First-principles data

DFT-HSE06 gives tetragonal MgPd5As in P4/mmm, no. 123 a minimum optical phonon frequency ω_min at the Γ point (imaginary modes negative) of 87.36 1/cm.